Simulation summary

At the HISS level, interstitial O2 in a-InGaZnO4 (cooling rate 270 K/ps) (void-adjacent site where it sits as triplet O2 in charge state 0, neither O bonded to a metal) (remark: a learned potential made the glass; not checked against measurements, and a related check on crystals missed; one site in one model) shows an effective correlation energy U of 0.15 eV.
At the TASK level, H interstitial near the nitrided SiO2/4H-SiC interface on the polar (0001) and (000-1) faces (depth 1.1 Å in a-SiO2 from interface 1, Si-face 4H-SiC(0001)/nitrided SiO2, binds to 1 C in charge state +2 and to 1 Si in charge state -1) (remark: one site in one model; includes a wider rearrangement of the stack; the same calculation in HSE06 missed its lab check) shows an effective correlation energy U for defect charge q = +1 of 1.99 eV.